DFT results

- Pb4SrTe5 in R-3m, +1.6% biaxial strain in the (0001) plane: PBEsol electron effective mass 0.16 m_0
- rhombohedral Na3AuS2 in R32, #155: HSE12s electron effective mass 0.53 m_0
- Cu2NbVO6 in R3, -3% uniaxial strain along [0001]: r2SCAN (remark: doubtful) electron effective mass 2.94 m_0
- cubic carbon dioxide in Pa-3, #205, uniaxial strain ∥ [110]: -1.5%: LDA electron effective mass 1.61 m_0
- rhombohedral ZnAl4As4S in R3m, #160, -3.6% (0001) biaxial strain: TASK electron effective mass 0.33 m_0
- rhombohedral AuAlSe2 in R-3m, #166: LDA (remark: doubtful) electron effective mass 0.29 m_0
- rhombohedral Sn3PtS7Te in R3m, #160, uniaxial strain ∥ [0001]: +3%: vdW-DF-C09 (remark: doubtful) electron effective mass 0.54 m_0
- orthorhombic dimagnesium tricarbide in Pnnm, #58, at a pressure of 12 GPa: r2SCAN electron effective mass 0.45 m_0
- Li2Lu2Pd2SnSi in R3m: mTASK electron effective mass 0.38 m_0
- hexagonal ScLiO2 in P63/mmc, #194: HSE06 electron effective mass 0.58 m_0
- tetragonal Nb9AsO25 in P4/n, #85, uniaxial strain ∥ [110]: -1.5%: HSE06 (remark: doubtful) electron effective mass 1.01 m_0
- Cs2NiTeO6 in P-3m1: r2SCAN (remark: doubtful) electron effective mass 5.04 m_0
- rhombohedral PbZnTe2 in R3m, #160, (0001) plane strained biaxially by +2%, remaining dimensions unchanged: r²SCAN+D3(BJ) electron effective mass 0.17 m_0
- tetragonal Zn2SnSe4 in I-4, #82: OFR2 electron effective mass 0.14 m_0
- TlHF2 in R-3m: LDA electron effective mass 0.54 m_0
- rhombohedral Ga2O6BrCl in R3m, #160: mTASK electron effective mass 0.71 m_0
- C56H62Sn2 in P-1: LDA electron effective mass 1.33 m_0
- monoclinic K2AcBiS4 in P2/m, #10: r2SCAN (remark: doubtful) electron effective mass 0.43 m_0
- tetragonal Na2SiMoN4 in I-4, #82, +4.5% (001) biaxial strain: HISS electron effective mass 0.99 m_0
- monoclinic CdTe2O5 in C2/c, #15: MS1 electron effective mass 0.39 m_0
- monoclinic C6N6O3 in P21, #4, +1.5% (001) biaxial strain: r²SCAN+D3(BJ) (remark: doubtful: the cell may not be fully relaxed) electron effective mass 2.68 m_0
- cubic BeHg3S4 in P-43m, #215: LDA electron effective mass 0.08 m_0
- tetragonal Al5P2As3 in I-4m2, #119: EV93 (remark: doubtful) electron effective mass 0.37 m_0
- trigonal Ho2CN2O2 in P-3m1, #164, at a pressure of 20 GPa: PBEsol (remark: doubtful: the cells may be in different spin or electronic states, so their differences needn't come from the stated change) electron effective mass 8.71 m_0
- C7H5AtO2 in P21: rVV10 (remark: doubtful) electron effective mass 4.24 m_0
- Al4PAs3 in Amm2: WC electron effective mass 0.30 m_0
- C8H12 in C2/c: GLLB-SC electron effective mass 1.74 m_0
- rhombohedral ZnSc2SnO6 in R3, #146: LDA electron effective mass 0.44 m_0
- triclinic C10H7F2N3O in P-1, #2, at a pressure of 2 GPa: r²SCAN+D3(BJ) (remark: doubtful) electron effective mass 9.17 m_0
- rhombohedral Ag3NO3Se in R3c, #161: PBEsol electron effective mass 0.53 m_0
- Pt5PdS12 in C2/m: HSE06+D3(BJ) electron effective mass 0.34 m_0
- MgZnSe2 in Pmc21: LMBJ electron effective mass 0.23 m_0